Calculated properties

r2SCAN+SOC run on Sc-Pt-Zn-Ga compound ScPt2Zn2Ga2 (No. 166) finished: mean density of states in a window of roughly ±0.2 eV centred on E_F = 0.423 states/eV per atom
SOGGA11 run on Ti-Rh-Ni compound TiRh2Ni (No. 123), Ni-site Fe (Fe(Ni)), 1 of 8 replaced finished: mean density of states in a window of roughly ±0.4 eV centred on E_F = 0.926 states/eV per atom, spin polarization near the Fermi level = -0.72 %, maximum atom-resolved spin moment = 2.489 μB
DFT (LDA) run on WMoS2Te2 (No. 160), S-site Br (Br(S)) (next to 3 Mo), 1 of 8 replaced (remark: doubtful: it includes the strain energy of another functional's geometry) finished: substitutional energy = 0.91 eV
DFT-r2SCAN run on Zr2N2Te (No. 194) finished: mean density of states in a window of roughly ±0.2 eV centred on E_F = 0.091 states/eV per atom
DFT-r2SCAN run on hafnium titanium indium carbide Hf2TiInC (No. 10) finished: mean density of states in a window of roughly ±0.4 eV centred on E_F = 0.625 states/eV per atom
DFT-PBEsol run on V-Co compound V4Co5 (No. 139), (110) surface plane, 10.7 Å thick finished: surface energy γ = 3.19 J/m²
DFT-r2SCAN run on Hf2Se3 (R-3) finished: mean density of states in a window of roughly ±0.4 eV centred on E_F = 0.389 states/eV per atom
PET-MAD-S 1.6 (machine-learned potential) run on indium gold antimonide InAu3Sb (No. 59) finished: elastic-constant Debye temperature T_D = 144.9 K
DFT-HSE06 run on Nb2TiVS5O3 (No. 8) finished: magnetization M = 0.18 μB/atom
DFT-r2SCAN run on SnGe5SSe5 (No. 6), Se-site P (P(Se)) (site 5 of 5), 1 of 10 replaced finished: lattice parameter a = 6.761 Å, cell parameter along the b axis = 3.890 Å, c-axis length = 10.58 Å, average distance from the impurity site to the 3 nearest atoms = 2.466 Å, change in average atomic volume = -3.406 %
evGW0@r2SCAN run on In2TeSe (No. 186), sheet, 1-layer slab finished: computed E_gap = 2.73 eV
DFT (LDA) run on MnFe2Ni4Ga (Amm2) finished: mean density of states in a window of roughly ±0.4 eV centred on E_F = 1.101 states/eV per atom, spin polarization near the Fermi level = -24.00 %, maximum atom-resolved spin moment = 2.752 μB
HISS+SOC run on Nb-Pd compound Nb8Pd, (001) film, t_film ≈ 14 Å, surface ∥ parent {110}_cubic, outermost Nb → Ta finished: electron work function = 4.98 eV
DFT-r2SCAN run on B2PAs(110) slab (No. 122), 6.6 Å thick finished: E_vac − E_CBM = 4.92 eV
HSE12s run on tungsten platinum germanide WPt2Ge3 (No. 26) finished: mean density of states in a window of roughly ±0.4 eV centred on E_F = 0.181 states/eV per atom
r2SCAN+SOC run on Sr2Ca4La (P3m1), (11-20) surface, 9.7 Å film finished: electron work function = 2.70 eV